{"compound": "trigonal RbLiPdF6", "space_group": "P312, trigonal", "system": "(11-20) slab, 7.9 Å thin film", "method": "GGA-PBEsol", "surface energy σ [J/m^2]": 0.83}
{"compound": "orthorhombic Lu3Ru2Ge3", "space_group": "Cmcm, orthorhombic", "system": "(110) slab, 7.8 Å thin film", "method": "HSE", "remark": "doubtful: it includes the strain energy of another functional's geometry", "surface energy σ [J/m^2]": 1.88}
{"compound": "tetragonal HoPd2Si2", "space_group": "I4/mmm, tetragonal", "system": "(100) slab, 4.1 Å thin film", "method": "GGA-PBEsol", "remark": "doubtful", "surface energy σ [J/m^2]": 1.39}
{"compound": "FeCo4Ni8", "space_group": "C2/m", "system": "(110) surface, 9.5 Å film", "method": "GGA-PBEsol", "surface energy σ [J/m^2]": 2.96}
{"compound": "tetragonal RbK2NbO4", "space_group": "I-42m, tetragonal", "system": "(100) slab, 11.8 Å thin film", "method": "HISS", "remark": "doubtful: it includes the strain energy of another functional's geometry", "surface energy σ [J/m^2]": 0.37}
{"compound": "orthorhombic TlCNS", "space_group": "Pbcm, orthorhombic", "system": "(010) slab, 13.3 Å thin film", "method": "TM", "remark": "doubtful: it includes the strain energy of another functional's geometry", "surface energy σ [J/m^2]": 0.22}
{"compound": "Al5P2As2Sb", "space_group": "Cm", "system": "(010) surface, 6.0 Å film", "method": "PET-OMAD-S (machine-learned potential)", "surface energy σ [J/m^2]": 0.83}
{"compound": "tetragonal Ti2Pt2Pd", "space_group": "P4/mbm, tetragonal", "system": "(100) slab, 14.6 Å thin film", "method": "HISS+SOC", "remark": "doubtful: it includes the strain energy of another functional's geometry", "surface energy σ [J/m^2]": 2.46}
{"compound": "orthorhombic Au2Cu", "space_group": "Pnma, orthorhombic", "system": "(100) slab, 8.3 Å thin film", "method": "WC", "surface energy σ [J/m^2]": 1.65}
{"compound": "MgYZn", "space_group": "P-62m", "system": "(10-10) surface, 6.4 Å film", "method": "vdW-DF3-opt2", "remark": "doubtful: it includes the strain energy of another functional's geometry", "surface energy σ [J/m^2]": 1.31}
{"compound": "tetragonal Hf5Ru4Co", "space_group": "P4/mmm, tetragonal", "system": "(110) slab, 4.5 Å thin film", "method": "PET-OMat-S (machine-learned potential)", "surface energy σ [J/m^2]": 1.96}
{"compound": "trigonal Ru3Co2", "space_group": "P-3m1, trigonal", "system": "(10-10) slab, 4.6 Å thin film", "method": "GGA-PBEsol", "surface energy σ [J/m^2]": 2.94}
{"compound": "monoclinic Ti6CN3", "space_group": "P2_1/m, monoclinic", "system": "(001) slab, 8.3 Å thin film", "method": "rVV10", "remark": "doubtful: it includes the strain energy of another functional's geometry", "surface energy σ [J/m^2]": 2.76}
{"compound": "tetragonal europium dicarbide", "space_group": "I4/mmm, tetragonal", "system": "(100) slab, 3.8 Å thin film", "method": "GGA-PBEsol", "surface energy σ [J/m^2]": 0.96}
{"compound": "tetragonal Y3Pt2Ni", "space_group": "P4/mmm, tetragonal", "system": "(110) slab, 12.1 Å thin film", "method": "r²SCAN+rVV10", "surface energy σ [J/m^2]": 1.32}
{"compound": "orthorhombic TiMo3", "space_group": "Cmmm, orthorhombic", "system": "(010) slab, 9.0 Å thin film", "method": "EAM (force field)", "surface energy σ [J/m^2]": 1.96}
{"compound": "tetragonal Pd5Cu4", "space_group": "I4/mmm, tetragonal", "system": "(101) slab, 6.7 Å thin film", "method": "GGA-PBEsol", "surface energy σ [J/m^2]": 1.89}
{"compound": "monoclinic Tl2PdHgCl6", "space_group": "C2/m, monoclinic", "system": "(100) slab, 10.3 Å thin film", "method": "DFT-LDA", "remark": "doubtful: it includes the strain energy of another functional's geometry", "surface energy σ [J/m^2]": 0.13}
{"compound": "Li2SnF6", "space_group": "P42/mnm", "system": "(001) surface, 13.8 Å film", "method": "PET-OMat-S+D3(BJ) (machine-learned potential)", "surface energy σ [J/m^2]": 0.40}
{"compound": "Pt4Ag", "space_group": "C2/m", "system": "(001) surface, 6.0 Å film", "method": "r²SCAN", "surface energy σ [J/m^2]": 1.81}
{"compound": "tetragonal Hf4CuZn", "space_group": "P4/mcc, tetragonal", "system": "(101) slab, 7.9 Å thin film", "method": "BEEF-vdW", "remark": "doubtful: it includes the strain energy of another functional's geometry", "surface energy σ [J/m^2]": 1.80}
{"compound": "tetragonal Sc4HfCu5", "space_group": "P4/mmm, tetragonal", "system": "(101) slab, 9.4 Å thin film", "method": "GGA-PBEsol", "surface energy σ [J/m^2]": 1.89}
{"compound": "Ga4NP2As", "space_group": "P3m1", "system": "(11-20) surface, 3.7 Å film", "method": "DFT-LDA", "remark": "doubtful: it includes the strain energy of another functional's geometry", "surface energy σ [J/m^2]": 0.47}
{"compound": "tetragonal Pd7CuP2", "space_group": "I4/mmm, tetragonal", "system": "(100) slab, 7.8 Å thin film", "method": "r²SCAN+SOC", "remark": "doubtful: it includes the strain energy of another functional's geometry", "surface energy σ [J/m^2]": 1.31}
{"compound": "cubic CaMnF6", "space_group": "Fm-3m, cubic", "system": "(001) slab, 12.1 Å thin film", "method": "HSE", "surface energy σ [J/m^2]": 0.30}
{"compound": "rhombohedral CdHgS2", "space_group": "R3m, rhombohedral", "system": "(11-20) slab, 6.2 Å thin film", "method": "r²SCAN", "surface energy σ [J/m^2]": 0.38}
{"compound": "tetragonal V2Sn", "space_group": "I4/mmm, tetragonal", "system": "(101) slab, 15.2 Å thin film", "method": "DFT-LDA", "remark": "doubtful: it includes the strain energy of another functional's geometry", "surface energy σ [J/m^2]": 2.21}
{"compound": "hexagonal TaNiGa", "space_group": "P-62m, hexagonal", "system": "(10-10) slab, 21.7 Å thin film", "method": "BEEF-vdW", "remark": "doubtful: it includes the strain energy of another functional's geometry", "surface energy σ [J/m^2]": 2.50}
{"compound": "tetragonal LaPd2Ga2", "space_group": "P4/nmm, tetragonal", "system": "(100) slab, 8.8 Å thin film", "method": "PET-OMAD-S (machine-learned potential)", "surface energy σ [J/m^2]": 1.00}
{"compound": "monoclinic Nb2W2Mo3", "space_group": "C2/m, monoclinic", "system": "(100) slab, 9.9 Å thin film", "method": "r²SCAN", "surface energy σ [J/m^2]": 3.30}
{"compound": "KBaSb", "space_group": "F-43m", "system": "(110) surface, 14.4 Å film", "method": "GGA-PBEsol", "surface energy σ [J/m^2]": 0.36}
{"compound": "rhombohedral Co3Pt3Ni", "space_group": "R3m, rhombohedral", "system": "(11-20) slab, 5.3 Å thin film", "method": "r²SCAN", "surface energy σ [J/m^2]": 2.06}